Calculated properties

At the HSE06@PBE level, hexagonal Na3Sb (P63/mmc) (-1.2% biaxial strain in the (11-20) plane) shows a theoretical lowest direct band-gap energy E_dir of 1.101 eV. Experimentally, Na3Sb (hexagonal, P63/mmc) has a band gap of 1.1 eV (n-type photocathode).
According to DFT (PBEsol), Mn5Fe5B4Si2 (Cm) (-3% biaxial strain in the (001) plane, other dimensions held) has a ⟨dNN⟩ of 2.061 Å, a smallest first-neighbour distance of iron of 2.062 Å and a longest Fe bond length in the first coordination shell of 2.488 Å.